Calculated properties

Within HSE06+BSE, Sr3SSe2 in Immm, orthorhombic is found to have a refractive index at 589 nm with excitons of 2.465.
PdTeSe in P21/c, monoclinic (+1.6% strain along the [010] axis, no transverse cell relaxation) was studied in r2SCAN+rVV10, where its density of states within about 0.4 eV of the Fermi level equals 0.511 states/eV per atom, its energy relative to the unstrained cell equals 2.292 meV/atom and its uniaxial stress, positive in tension equals 1.983 GPa.
Sr3AlO in Pm-3m, cubic (at the lattice parameters of Sr3InO) was studied in DFT-LDA, where its density of states within about 0.2 eV of the Fermi level equals 1.034 states/eV per atom.
Within DFT (PBEsol), MgNiZn in Imma, orthorhombic is found to have a formation energy of -0.3 eV/atom.